Simulation summary

crystal	space group	system	method	conduction band minimum below the vacuum level [eV]
Ag2 Ba1 Se2 Si1 Te2	Fmm2, #42	(1 1 0) surface, thickness t = 14.5 Å	HSE06	3.62